{"formula": "C6H10Cl4N4Pd", "sg": "P-1", "xc": "rVV10", "incompressibility [GPa]": 15}
{"formula": "BaPRu2Si", "sg": "I4mm", "xc": "HSE06", "incompressibility [GPa]": 81}
{"formula": "Rb2KNbO4", "sg": "I-42m", "xc": "SevenNet-0+D3(BJ) (machine-learned potential)", "incompressibility [GPa]": 31}
{"formula": "intermetallic Ti4NbMoNi2", "sg": "P4/mmm", "xc": "HSE06", "incompressibility [GPa]": 162}
{"formula": "intermetallic Hf3NbZn8", "sg": "P3m1", "xc": "PET-OMat-S (machine-learned potential)", "incompressibility [GPa]": 114}
{"formula": "intermetallic TaIr3Ga2", "sg": "P4/mmm", "case": "at 5 GPa", "xc": "PBEsol", "incompressibility [GPa]": 291}
{"formula": "intermetallic HfPd2In", "sg": "P4/mmm", "xc": "r2SCAN", "incompressibility [GPa]": 127}
{"formula": "MgNbCu2", "sg": "Fm-3m", "xc": "HSE06", "incompressibility [GPa]": 126}
{"formula": "CdS3SeZn3", "sg": "Pmm2", "xc": "PET-OMAD-S (machine-learned potential)", "incompressibility [GPa]": 68}
{"formula": "rock salt LaS", "xc": "WC", "incompressibility [GPa]": 91, "experimental value": "bulk modulus = 89 GPa"}
{"formula": "La3Fe2O7", "sg": "I4/mmm", "xc": "MACE-MPA-0 (machine-learned potential)", "incompressibility [GPa]": 137}
{"formula": "cobalt aluminum silicide (Co4Al3Si)", "sg": "P4/mmm", "xc": "PBEsol", "incompressibility [GPa]": 201}
{"formula": "RhCu5", "sg": "Amm2", "xc": "PET-OMat-S (machine-learned potential)", "incompressibility [GPa]": 158}
{"formula": "CuN2Sb", "sg": "I-42d", "xc": "r2SCAN", "incompressibility [GPa]": 140}
{"formula": "intermetallic HgAg4", "sg": "Immm", "xc": "PBEsol", "incompressibility [GPa]": 110}
{"formula": "intermetallic MgScAl6", "sg": "P4/mmm", "xc": "PBEsol", "incompressibility [GPa]": 81}
{"formula": "FMgPSr", "sg": "P4/nmm", "xc": "rev-vdW-DF2", "incompressibility [GPa]": 54}
{"formula": "KLi2IrH6", "sg": "P-3m1", "xc": "PBEsol", "incompressibility [GPa]": 22}
{"formula": "barium strontium lead selenide (BaSrPb2Se4)", "sg": "P2/m", "xc": "r2SCAN", "incompressibility [GPa]": 46}
{"formula": "Ba5OP2Se", "sg": "P4/mmm", "xc": "r2SCAN", "incompressibility [GPa]": 41}
{"formula": "ZrPd8", "sg": "I4/mmm", "xc": "PET-OMat-S (machine-learned potential)", "incompressibility [GPa]": 161}
{"formula": "Au4Cu3", "sg": "Immm", "xc": "EAM (force field)", "remark": "doubtful: it relaxed to a cell whose proportions differ from the given one's by over 8%", "incompressibility [GPa]": 139}
{"formula": "As2Ge2HfZr", "sg": "P4mm", "xc": "PET-OMAD-S (machine-learned potential)", "incompressibility [GPa]": 115}
{"formula": "intermetallic Ti5WMn4", "sg": "P4/mmm", "case": "at 4 GPa", "xc": "MACE-MPA-0 (machine-learned potential)", "incompressibility [GPa]": 189}
{"formula": "aluminum palladium telluride (AlPd6Te)", "sg": "P4/mmm", "xc": "PET-OMat-S (machine-learned potential)", "incompressibility [GPa]": 128}
{"formula": "indium tantalum oxide (In4Ta2O11)", "sg": "P-1", "xc": "SevenNet-0 (machine-learned potential)", "incompressibility [GPa]": 98}
{"formula": "V11Co", "sg": "Immm", "xc": "PBEsol", "incompressibility [GPa]": 206}
{"formula": "copper cadmium aluminum telluride (CuCd2AlTe4)", "sg": "I-42m", "xc": "PBEsol", "incompressibility [GPa]": 49}
{"formula": "TiWSe4", "sg": "P2/m", "case": "on the lattice of HfWSe4", "xc": "rVV10", "incompressibility [GPa]": 30}
{"formula": "Ti3Ru4Ni2Al3", "sg": "P-3m1", "case": "P-3m1 order with 67% unlike pairs", "xc": "PET-OMat-S (machine-learned potential)", "incompressibility [GPa]": 194}
{"formula": "intermetallic ZrGaAl2", "sg": "P4/mmm", "xc": "HSE06", "incompressibility [GPa]": 106}
{"formula": "intermetallic NbRuFeIn", "sg": "F-43m", "xc": "AM05", "incompressibility [GPa]": 223}